DFT results

HSE06 + spin-orbit coupling predicts that Sr2ZnSbP [Cmc21, No. 36] has a undoped conductivity over relaxation time (a, 300 K) of 1.9e-05 ×10¹⁸ per Ω m s, a undoped conductivity over relaxation time (a, 600 K) of 0.021 ×10¹⁸ per Ω m s, a undoped conductivity over relaxation time (a, 900 K) of 0.26 ×10¹⁸ per Ω m s, a undoped conductivity over relaxation time (b, 300 K) of 3.7e-06 ×10¹⁸ per Ω m s, a undoped conductivity over relaxation time (b, 600 K) of 0.0038 ×10¹⁸ per Ω m s and a undoped conductivity over relaxation time (b, 900 K) of 0.046 ×10¹⁸ per Ω m s.